Relaxed structures from a DFT study of a Ga vacancy near the interface of Al2O3 on Ga-terminated GaAs(001)

They can include metastable forms and reference structures, such as a clean host or a free molecule. Learned potentials proposed many of the starting structures, and made any amorphous part.

A periodic cell (Al56As48Ga55H2O95, charge +1), relaxed in r2SCAN:
256
Lattice="11.3358 0 0 0 11.3358 0 -0.0466 0.1965 31.2178" pbc="T T T"
O 1.768 4.107 0.24
Ga 8.664 8.682 0.176
Ga 8.161 2.732 0.294
Ga 2.58 8.813 0.256
Ga 0.127 11.245 0.326
Ga 5.783 5.494 0.353
Ga 5.264 0.465 0.508
Ga 2.862 2.899 0.985
As 9.805 4.288 1.411
As 1.253 7.15 1.498
As 7.047 7.262 1.505
As 4.09 10.055 1.729
As 9.879 10.056 1.753
As 1.322 1.339 1.92
As 6.949 1.454 1.903
As 4.353 4.435 1.982
Ga 8.435 5.735 2.941
Ga 11.201 2.956 3.018
Ga 5.585 8.594 3.028
Ga 2.673 5.833 3.066
Ga 11.271 8.529 3.071
Ga 8.427 0.031 3.221
Ga 2.755 11.346 3.312
Ga 5.678 2.958 3.36
As 9.816 1.557 4.534
As 1.295 4.345 4.478
As 9.816 7.124 4.47
As 4.13 7.222 4.496
As 4.167 1.505 4.638
As 7.101 4.433 4.599
As 1.286 9.927 4.603
As 6.965 9.951 4.555
Ga 11.219 0.092 5.943
Ga 11.225 5.742 5.927
Ga 5.546 5.79 5.933
Ga 8.396 8.526 5.936
Ga 5.581 0.065 6.004
Ga 2.696 2.94 5.965
Ga 8.436 2.949 6
Ga 2.734 8.573 6.001
As 9.795 9.995 7.344
As 1.288 1.504 7.388
As 6.991 1.519 7.383
As 4.13 4.358 7.367
As 9.834 4.352 7.412
As 1.292 7.153 7.383
As 6.955 7.168 7.398
As 4.131 10.009 7.409
Ga 2.705 0.088 8.815
Ga 8.408 0.091 8.773
Ga 5.531 2.909 8.787
Ga 11.214 2.915 8.819
Ga 8.368 5.737 8.809
Ga 2.708 5.757 8.801
Ga 5.53 8.587 8.814
Ga 11.199 8.586 8.785
As 4.116 1.503 10.242
As 9.793 1.492 10.241
As 1.281 4.348 10.211
As 6.946 4.308 10.226
As 4.098 7.187 10.239
As 9.769 7.178 10.225
As 1.27 10.002 10.231
As 6.965 10.037 10.176
Ga 5.596 0.098 11.628
Ga 2.692 2.955 11.624
Ga 5.524 5.749 11.615
Ga 11.199 5.762 11.631
Ga 8.351 8.645 11.601
Ga 11.223 0.099 11.665
Ga 8.342 2.876 11.661
Ga 2.649 8.578 11.678
As 9.755 4.348 13.022
As 4.064 4.384 13.037
As 6.943 7.203 13.022
As 4.174 9.982 13.048
As 1.315 1.542 13.069
As 6.9 1.504 13.141
As 1.256 7.113 13.128
As 9.768 9.998 13.054
As 4.86 7.869 14.229
Ga 2.856 0.189 14.435
Ga 8.24 5.657 14.441
Ga 11.17 2.968 14.459
Ga 5.49 3.068 14.484
Ga 11.094 8.514 14.469
Ga 8.356 11.375 14.477
Ga 2.689 5.702 14.599
As 1.314 10.074 15.617
As 9.705 1.582 15.834
H 3.349 6.546 15.768
As 6.596 4.687 15.896
As 9.673 7.043 15.908
As 4.078 1.662 15.976
As 1.233 4.267 15.996
As 7.276 10.174 16.358
Ga 5.431 8.493 16.617
Ga 8.064 3.12 16.881
Ga 0.048 0.28 17
Ga 5.851 0.557 17.206
Ga 0.08 5.986 17.326
Ga 8.233 8.198 17.515
Ga 2.203 8.993 17.547
Ga 2.37 2.725 17.59
O 6.909 1.934 17.929
O 0.811 7.738 17.905
O 4.031 8.774 17.869
O 6.472 7.7 18.049
O 1.225 1.249 18.182
O 11.128 10.416 18.443
O 8.733 3.739 18.477
O 4.841 11.256 18.659
Al 11.049 8.72 18.886
O 2.948 3.861 18.97
O 11.281 5.116 18.96
O 9.422 8.007 18.993
O 2.256 10.042 19.202
Al 7.616 2.434 19.498
Al 4.011 9.815 19.468
Al 1.059 11.354 19.56
Al 10.084 3.865 19.667
Al 5.938 7.612 19.804
Al 5.319 0.744 20.105
O 6.437 3.726 20.114
Al 4.457 3.975 20.116
Al 1.427 4.744 20.113
O 4.987 5.912 20.124
O 7.023 0.75 20.311
O 9.228 2.271 20.253
O 0.422 3.157 20.318
O 1.922 6.593 20.265
O 7.427 6.827 20.425
O 6.331 9.346 20.46
O 4.236 8.29 20.6
O 0.063 8.603 20.632
O 4.42 2.158 20.698
Al 8.918 7.685 20.702
Al 7.319 5.112 20.832
O 10.941 11.282 20.8
O 9.119 4.84 20.909
Al 3.539 6.587 20.929
O 1.893 0.882 20.984
O 4.319 10.901 21.077
Al 7.479 10.539 21.243
O 3.114 4.627 21.262
O 8.845 9.353 21.262
Al 9.803 1.15 21.373
Al 0.62 7.039 21.425
Al 0.963 2.224 21.67
O 0.395 5.249 21.681
Al 10.518 9.8 21.655
Al 3.444 1.089 21.766
O 9.966 7.079 22.072
Al 5.123 9.334 22.063
O 8.635 0.294 22.263
Al 10.071 5.208 22.429
O 6.814 5.198 22.536
O 10.832 1.884 22.621
O 2.214 2.713 22.832
O 3.645 6.687 22.761
O 6.518 10.376 22.837
O 6.1 7.902 22.934
Al 2.983 4.401 23.015
O 1.092 7.651 23.023
O 6.717 2.114 23.274
Al 5.425 6.218 23.277
O 3.723 9.397 23.349
O 4.073 0.79 23.38
O 9.068 3.836 23.358
O 10.841 9.698 23.369
Al 7.279 3.792 23.539
O 4.636 4.435 23.567
Al 7.713 0.358 23.786
Al 2.692 7.922 23.762
Al 10.706 7.572 23.871
Al 9.895 2.436 24.032
Al 7.154 8.892 24.049
O 10.704 5.78 24.056
O 1.572 0.66 24.277
Al 5.374 1.583 24.262
Al 3.16 10.858 24.376
Al 0.475 10.64 24.52
Al 1.584 2.549 24.636
O 2.076 4.42 24.559
O 8.298 10.176 24.555
O 8.857 7.792 24.681
O 8.815 1.381 24.872
O 11.207 3.057 24.994
O 5.319 6.317 25.026
O 1.887 9.632 24.971
O 6.473 0.502 25.225
O 6.814 4.206 25.171
O 4.645 2.642 25.438
Al 5.01 4.465 25.354
Al 10.895 4.774 25.448
O 2.402 7.156 25.438
Al 9.54 9.375 25.5
O 11.104 8.17 25.579
O 6.122 8.962 25.579
O 10.681 10.763 25.848
O 4.045 11.374 25.871
Al 2.284 5.444 26.022
Al 1.419 8.433 26.223
Al 5.868 7.338 26.316
O 2.057 2.28 26.388
O 9.406 5.114 26.352
Al 5.692 10.521 26.381
Al 7.836 1.145 26.452
Al 8.974 7.093 26.511
Al 3.733 1.702 26.577
O 3.811 4.862 26.628
Al 7.608 4.562 26.732
O 0.671 5.226 26.749
O 7.347 6.502 26.792
O 7.947 2.78 27.058
O 8.91 8.909 27.088
O 4.646 7.233 27.576
Al 10.572 11.078 27.579
O 6.723 11.474 27.622
O 2.122 9.01 27.749
O 9.115 0.686 27.816
Al 0.884 2.295 27.789
O 6.082 4.523 27.828
O 4.849 9.834 27.84
O 0.731 0.55 28.042
O 10.695 3.161 28.006
O 9.949 6.909 28.006
Al 10.396 5.168 28.139
O 4.375 1.649 28.193
Al 4.541 5.537 28.262
Al 3.773 8.525 28.4
Al 9.036 2.647 28.456
O 11.033 9.688 28.534
O 8.648 4.509 28.784
Al 9.674 8.542 28.781
Al 4.841 11.292 28.792
Al 1.449 10.34 28.939
O 1.895 2.849 29.117
O 3.03 5.411 29.065
Al 7.707 11.444 29.244
Al 6.967 4.853 29.326
O 3.045 11.286 29.303
Al 3.163 1.719 29.526
O 0.11 5.349 29.6
O 8.437 9.827 29.717
Al 1.736 4.593 29.783
O 5.686 6.026 29.752
O 8.292 1.837 29.896
O 3.522 8.493 30.076
O 6.02 11.437 30.1
H 10.772 0.936 30.398
O 9.787 7.712 30.484
O 1.188 10.141 30.722
O 6.901 4.213 30.955
O 3.953 1.972 31.055
Ga 10.865 6.25 31.166

A periodic cell (Al56As48Ga55H2O95, charge +1), relaxed in r2SCAN:
256
Lattice="11.3358 0 0 0 11.3358 0 -0.0466 0.1965 31.2178" pbc="T T T"
O 1.757 4.106 0.24
Ga 8.646 8.675 0.174
Ga 8.147 2.729 0.295
Ga 5.768 5.488 0.349
Ga 2.569 8.808 0.257
Ga 0.111 11.24 0.321
Ga 5.25 0.46 0.512
Ga 2.844 2.894 0.987
As 9.787 4.286 1.407
As 1.234 7.148 1.491
As 7.024 7.258 1.501
As 4.069 10.055 1.73
As 9.859 10.053 1.745
As 1.299 1.337 1.915
As 6.931 1.453 1.901
As 4.335 4.432 1.978
Ga 8.411 5.73 2.936
Ga 11.176 2.953 3.013
Ga 5.559 8.591 3.024
Ga 2.649 5.827 3.052
Ga 11.247 8.524 3.063
Ga 8.403 0.024 3.212
Ga 2.727 11.343 3.31
Ga 5.654 2.952 3.355
As 9.785 1.553 4.522
As 1.27 4.347 4.467
As 9.79 7.121 4.459
As 4.09 7.223 4.483
As 6.941 9.946 4.545
As 4.141 1.502 4.631
As 7.074 4.428 4.592
As 1.253 9.924 4.597
Ga 11.179 0.088 5.932
Ga 11.196 5.74 5.918
Ga 5.512 5.794 5.908
Ga 8.371 8.523 5.926
Ga 5.549 0.053 5.993
Ga 2.667 2.942 5.95
Ga 8.404 2.937 5.991
Ga 2.689 8.563 5.997
As 4.095 4.377 7.34
As 9.757 9.992 7.343
As 1.251 1.503 7.358
As 6.96 1.502 7.372
As 9.804 4.347 7.394
As 1.231 7.16 7.393
As 6.924 7.163 7.372
As 4.101 9.985 7.388
Ga 5.499 2.923 8.736
Ga 2.661 0.071 8.764
Ga 8.36 0.065 8.783
Ga 11.178 2.905 8.797
Ga 8.335 5.735 8.779
Ga 2.673 5.77 8.787
Ga 5.506 8.569 8.802
Ga 11.136 8.597 8.818
As 4.079 1.507 10.133
As 9.76 1.478 10.223
As 6.941 4.291 10.187
As 1.232 4.358 10.181
As 4.061 7.192 10.23
As 1.253 10.003 10.221
As 6.887 10.035 10.193
As 9.652 7.189 10.256
Ga 2.619 2.873 11.514
Ga 5.473 5.688 11.54
Ga 5.435 0.089 11.596
Ga 11.182 0.08 11.648
Ga 8.327 2.865 11.649
Ga 11.141 5.776 11.59
Ga 8.18 8.622 11.688
Ga 2.74 8.712 11.7
As 4.081 4.216 12.898
As 1.271 1.542 13.046
As 9.749 4.348 13.01
As 1.22 7.193 13.012
As 9.736 9.941 13.044
As 6.87 1.469 13.069
As 4.292 9.963 13.116
As 6.747 7.037 13.158
Ga 2.696 5.678 14.217
Ga 2.886 0.162 14.293
Ga 11.251 3.049 14.44
Ga 8.357 11.384 14.411
Ga 5.508 2.989 14.468
Ga 8.225 5.562 14.477
Ga 11.086 8.496 14.496
As 4.777 7.238 14.752
H 5.285 6.003 15.545
As 1.369 10.049 15.576
As 9.819 1.533 15.778
As 4.072 1.601 15.946
As 9.666 6.998 15.916
As 1.415 4.417 15.962
As 6.699 4.464 15.955
As 7.248 10.132 16.279
Ga 5.431 8.502 16.721
Ga 8.197 2.938 16.884
Ga 0.138 0.255 16.961
Ga 5.855 0.524 17.203
Ga 0.123 6.017 17.325
Ga 8.248 8.201 17.513
Ga 2.454 2.729 17.562
Ga 2.204 9.033 17.558
O 0.821 7.764 17.916
O 4.016 8.758 17.926
O 6.981 1.831 17.95
O 6.498 7.719 18.106
O 1.266 1.272 18.157
O 11.152 10.441 18.435
O 8.786 3.673 18.464
O 4.865 11.232 18.675
O -0.013 5.088 18.929
Al 11.06 8.748 18.893
O 2.991 3.859 18.964
O 9.435 8.031 18.994
O 2.26 10.066 19.214
Al 7.641 2.414 19.511
Al 4.006 9.814 19.505
Al 1.071 11.389 19.555
Al 10.112 3.85 19.666
Al 5.963 7.617 19.853
Al 5.34 0.731 20.118
O 6.464 3.722 20.101
Al 4.484 3.969 20.122
Al 1.449 4.739 20.109
O 5.016 5.915 20.152
O 9.238 2.277 20.299
O 0.441 3.152 20.323
O 1.941 6.591 20.264
O 7.039 0.742 20.35
O 7.454 6.827 20.448
O 6.346 9.342 20.501
O 4.246 8.29 20.631
O 0.078 8.607 20.635
O 4.445 2.154 20.703
Al 8.942 7.691 20.706
Al 7.34 5.107 20.834
O 10.957 11.287 20.803
O 9.143 4.844 20.893
Al 3.555 6.582 20.941
O 1.91 0.896 20.984
O 4.326 10.899 21.092
O 3.13 4.621 21.261
O 8.867 9.356 21.272
Al 7.497 10.535 21.272
Al 9.82 1.145 21.398
Al 0.637 7.04 21.424
Al 0.979 2.229 21.682
O 0.409 5.25 21.672
Al 10.539 9.805 21.662
Al 3.459 1.097 21.775
O 9.986 7.079 22.073
Al 5.138 9.332 22.088
O 8.659 0.284 22.29
Al 10.087 5.206 22.423
O 6.829 5.187 22.537
O 10.856 1.88 22.639
O 2.235 2.715 22.838
O 3.652 6.671 22.775
O 6.532 10.373 22.862
Al 3 4.409 23.02
O 1.107 7.649 23.025
O 6.112 7.895 22.95
O 6.731 2.108 23.283
Al 5.441 6.208 23.287
O 4.085 0.788 23.389
O 9.083 3.83 23.352
O 3.737 9.391 23.365
O 10.858 9.699 23.375
Al 7.294 3.785 23.544
O 4.652 4.428 23.574
Al 7.726 0.355 23.805
Al 2.704 7.917 23.771
Al 10.719 7.569 23.871
Al 9.907 2.435 24.042
O 10.715 5.777 24.053
Al 7.171 8.885 24.067
O 1.585 0.661 24.283
Al 5.386 1.58 24.272
Al 3.17 10.857 24.386
Al 0.486 10.643 24.527
Al 1.596 2.552 24.641
O 2.086 4.422 24.56
O 8.31 10.174 24.573
O 8.863 7.789 24.683
O 8.826 1.384 24.885
O 11.218 3.059 25.001
O 5.328 6.311 25.034
O 1.896 9.633 24.979
O 6.483 0.5 25.237
O 6.827 4.205 25.174
O 4.657 2.64 25.447
Al 5.023 4.46 25.364
Al 10.902 4.775 25.449
O 2.408 7.155 25.445
Al 9.554 9.371 25.509
O 11.111 8.166 25.58
O 6.131 8.958 25.591
O 10.692 10.76 25.855
O 4.054 11.373 25.88
Al 2.29 5.443 26.027
Al 1.424 8.432 26.228
Al 5.872 7.335 26.325
O 2.065 2.281 26.392
O 9.412 5.113 26.352
Al 5.699 10.518 26.392
Al 7.841 1.142 26.462
Al 8.978 7.09 26.515
Al 3.74 1.702 26.584
O 3.814 4.857 26.631
Al 7.615 4.559 26.739
O 0.676 5.225 26.751
O 7.352 6.5 26.8
O 7.947 2.778 27.065
O 8.915 8.904 27.091
O 4.644 7.231 27.578
Al 10.575 11.079 27.585
O 6.726 11.472 27.632
O 9.118 0.686 27.821
Al 0.885 2.295 27.789
O 6.081 4.522 27.824
O 2.123 9.009 27.755
O 4.851 9.831 27.848
O 0.734 0.55 28.045
O 10.694 3.161 28.009
O 9.955 6.908 28.006
Al 10.396 5.166 28.139
O 4.376 1.647 28.202
Al 4.537 5.535 28.263
Al 3.773 8.522 28.406
Al 9.036 2.644 28.462
O 11.032 9.687 28.538
O 8.644 4.509 28.781
Al 9.674 8.54 28.784
Al 4.838 11.289 28.8
Al 1.448 10.338 28.942
O 1.894 2.849 29.119
O 3.023 5.413 29.062
Al 6.962 4.851 29.325
O 3.042 11.283 29.306
Al 7.702 11.442 29.253
Al 3.158 1.717 29.529
O 0.105 5.346 29.601
O 5.678 6.022 29.748
O 8.431 9.823 29.716
Al 1.731 4.593 29.784
O 8.287 1.835 29.899
O 3.519 8.489 30.081
O 6.015 11.432 30.108
H 10.759 0.926 30.387
O 9.773 7.706 30.483
O 1.182 10.14 30.723
O 6.888 4.209 30.951
O 3.942 1.969 31.06
Ga 10.853 6.245 31.165

A periodic cell (Al56As48Ga55H2O95, net moment 1 μB), relaxed in r2SCAN:
256
Lattice="11.3358 0 0 0 11.3358 0 -0.0466 0.1965 31.2178" pbc="T T T"
O 1.763 4.103 0.24
Ga 8.66 8.681 0.177
Ga 8.159 2.736 0.3
Ga 2.577 8.815 0.254
Ga 0.124 11.248 0.327
Ga 5.782 5.497 0.357
Ga 5.26 0.464 0.508
Ga 2.859 2.897 0.985
As 9.803 4.29 1.411
As 1.249 7.152 1.493
As 7.044 7.263 1.508
As 4.085 10.056 1.727
As 9.876 10.057 1.748
As 1.319 1.339 1.92
As 6.944 1.454 1.901
As 4.35 4.434 1.979
Ga 8.432 5.733 2.947
Ga 11.197 2.957 3.021
Ga 5.578 8.595 3.031
Ga 2.669 5.833 3.061
Ga 11.266 8.529 3.071
Ga 8.424 0.031 3.219
Ga 2.75 11.345 3.316
Ga 5.672 2.956 3.361
As 9.81 1.558 4.53
As 1.294 4.35 4.472
As 9.812 7.125 4.467
As 4.118 7.223 4.491
As 6.962 9.95 4.547
As 4.163 1.504 4.636
As 7.096 4.43 4.598
As 1.278 9.926 4.603
Ga 11.209 0.092 5.946
Ga 11.223 5.744 5.928
Ga 5.54 5.795 5.929
Ga 8.391 8.528 5.938
Ga 5.578 0.059 6.003
Ga 2.693 2.945 5.963
Ga 8.429 2.943 6.005
Ga 2.718 8.566 6.006
As 9.781 9.997 7.346
As 1.284 1.507 7.373
As 6.989 1.504 7.383
As 4.128 4.366 7.357
As 9.832 4.353 7.4
As 1.267 7.16 7.395
As 6.949 7.17 7.39
As 4.131 9.992 7.395
Ga 2.708 0.082 8.788
Ga 8.391 0.072 8.801
Ga 5.533 2.912 8.774
Ga 11.204 2.91 8.813
Ga 8.375 5.748 8.801
Ga 2.704 5.764 8.799
Ga 5.527 8.581 8.824
Ga 11.167 8.597 8.816
As 4.125 1.487 10.194
As 9.791 1.483 10.237
As 6.979 4.298 10.194
As 1.267 4.352 10.189
As 4.091 7.185 10.239
As 1.272 10.022 10.212
As 6.935 10.027 10.208
As 9.708 7.203 10.259
Ga 2.662 2.895 11.553
Ga 5.526 5.698 11.566
Ga 11.186 5.781 11.607
Ga 5.553 0.091 11.662
Ga 11.215 0.088 11.675
Ga 8.356 2.87 11.673
Ga 2.667 8.638 11.676
Ga 8.245 8.625 11.712
As 4.099 4.269 12.91
As 9.792 4.353 13.009
As 6.943 1.481 13.137
As 1.304 1.557 13.066
As 6.816 7.083 13.125
As 1.252 7.156 13.066
As 4.171 9.98 13.083
As 9.768 9.988 13.062
Ga 2.977 5.892 14.332
Ga 2.858 0.192 14.404
Ga 8.272 5.613 14.446
Ga 5.496 3.016 14.456
Ga -0.011 3.124 14.473
Ga 11.075 8.491 14.491
Ga 8.441 11.405 14.545
As 4.834 7.695 14.632
As 1.312 10.073 15.611
As 9.827 1.68 15.801
As 1.498 4.502 15.939
As 6.633 4.604 15.876
As 9.629 7.031 15.939
As 4.095 1.628 15.975
As 7.061 10 15.954
Ga 8.079 3.032 16.875
Ga 0.09 0.323 16.979
Ga 5.888 0.39 17.107
Ga 4.914 7.231 17.088
Ga 0.095 6.01 17.308
H 4.14 5.932 17.442
Ga 8.055 8.305 17.423
Ga 2.433 2.77 17.543
Ga 2.131 9.007 17.578
O 6.947 1.795 17.91
O 0.718 7.778 17.92
O 3.884 8.605 17.967
O 1.263 1.296 18.167
O 6.421 7.619 18.173
O 11.118 10.487 18.443
O 8.714 3.693 18.476
O 4.895 11.109 18.606
Al 10.939 8.786 18.844
O 11.298 5.064 18.917
O 2.965 3.853 18.988
O 9.295 8.137 18.951
O 2.242 10.079 19.221
Al 3.984 9.73 19.435
Al 7.626 2.382 19.475
Al 1.067 11.401 19.55
Al 10.087 3.826 19.649
Al 5.996 7.596 19.932
Al 5.345 0.673 20.01
O 6.45 3.688 20.106
Al 4.477 3.935 20.128
Al 1.44 4.719 20.091
O 9.245 2.221 20.23
O 5.049 5.889 20.232
O 7.033 0.711 20.319
O 0.424 3.14 20.335
O 1.942 6.58 20.252
O 7.483 6.801 20.501
O 6.382 9.309 20.537
O 4.446 2.095 20.627
O 4.261 8.266 20.647
O 0.004 8.579 20.588
Al 8.937 7.728 20.683
Al 7.33 5.077 20.84
O 10.969 11.279 20.827
O 9.132 4.782 20.911
Al 3.551 6.558 20.942
O 1.911 0.895 21.002
O 4.345 10.858 21.04
O 3.127 4.603 21.267
O 8.865 9.367 21.323
Al 7.494 10.539 21.282
Al 9.818 1.141 21.388
Al 0.621 7.035 21.388
Al 3.501 1.018 21.701
Al 0.98 2.23 21.697
O 0.405 5.251 21.663
Al 10.546 9.793 21.66
O 9.969 7.068 22.062
Al 5.131 9.327 22.068
O 8.635 0.316 22.289
Al 10.081 5.202 22.412
O 6.817 5.169 22.549
O 10.838 1.881 22.64
O 3.623 6.658 22.782
O 2.175 2.765 22.877
O 6.516 10.376 22.871
Al 2.966 4.434 23.029
O 1.091 7.664 22.993
O 6.091 7.889 22.954
O 6.718 2.11 23.287
Al 5.427 6.197 23.278
O 3.718 9.397 23.346
O 4.068 0.79 23.352
O 9.075 3.834 23.378
O 10.848 9.7 23.378
Al 7.29 3.782 23.555
O 4.625 4.429 23.577
Al 7.71 0.365 23.805
Al 2.684 7.921 23.754
Al 10.706 7.568 23.85
Al 9.9 2.434 24.045
O 10.713 5.779 24.046
Al 7.156 8.893 24.052
O 1.575 0.669 24.288
Al 5.361 1.581 24.254
Al 3.152 10.865 24.361
Al 0.475 10.654 24.521
Al 1.582 2.571 24.643
O 2.065 4.453 24.587
O 8.296 10.181 24.574
O 8.853 7.793 24.677
O 8.814 1.387 24.893
O 11.204 3.06 25.015
O 5.319 6.307 25.031
O 1.882 9.638 24.966
O 6.465 0.511 25.236
O 6.808 4.197 25.184
O 4.633 2.639 25.434
Al 5.003 4.461 25.357
Al 10.903 4.782 25.444
O 2.398 7.167 25.442
Al 9.546 9.373 25.496
O 11.101 8.163 25.571
O 6.122 8.961 25.584
O 10.685 10.761 25.854
O 4.04 11.375 25.857
Al 2.285 5.461 26.043
Al 1.412 8.442 26.216
Al 5.868 7.335 26.313
O 2.054 2.285 26.395
O 9.409 5.118 26.35
Al 5.688 10.523 26.375
Al 7.829 1.15 26.461
Al 8.978 7.094 26.507
Al 3.726 1.698 26.573
O 3.811 4.865 26.641
Al 7.608 4.565 26.737
O 0.663 5.237 26.765
O 7.35 6.505 26.795
O 7.944 2.783 27.073
O 8.915 8.91 27.086
O 4.646 7.237 27.578
Al 10.567 11.078 27.582
O 6.714 11.476 27.63
O 2.117 9.016 27.745
O 9.108 0.682 27.824
Al 0.881 2.296 27.791
O 6.085 4.528 27.837
O 4.841 9.84 27.833
O 0.726 0.552 28.046
O 10.694 3.162 28.014
O 9.95 6.912 28.005
Al 10.406 5.174 28.132
O 4.374 1.652 28.188
Al 4.544 5.541 28.268
Al 3.768 8.531 28.394
Al 9.035 2.656 28.466
O 11.031 9.689 28.539
O 8.652 4.517 28.787
Al 9.672 8.543 28.78
Al 4.85 11.299 28.785
Al 1.448 10.344 28.938
O 1.895 2.851 29.118
O 3.033 5.415 29.073
Al 7.709 11.447 29.246
Al 6.972 4.863 29.331
O 3.046 11.289 29.296
Al 3.164 1.72 29.522
O 0.113 5.353 29.6
O 8.433 9.826 29.716
Al 1.736 4.595 29.785
O 5.689 6.035 29.756
O 8.292 1.84 29.902
O 3.515 8.496 30.069
O 6.02 11.438 30.102
H 10.771 0.939 30.397
O 9.781 7.711 30.482
O 1.189 10.147 30.72
O 6.9 4.217 30.956
O 3.953 1.974 31.051
Ga 10.862 6.251 31.166
